Computed values

1. gallium arsenide GaAs, Se_As, charge +1, atom: Ga with 3 As at 2.43 Å and 1 Se at 2.56 Å, 2.6 Å from the defect: r²SCAN Bader charge of Ga (ground state) 0.71 e, change in the Bader charge of Ga (from the perfect crystal) 0.04 e
2. β-Ga2O3 (C2/m, no. 12), N_O-Hf_Ga complex, charge 0, on the O site with 4 Ga at 1.87 to 2.07 Å and the Ga site with 6 O at 1.94 to 2.07 Å, atom: Ga with 5 O at 1.93 to 2.26 Å and 1 N at 1.95 Å, 1.9 Å from the defect: r²SCAN Bader charge of Ga (ground state) 1.93 e, change in the Bader charge of Ga (from the perfect crystal) -0.07 e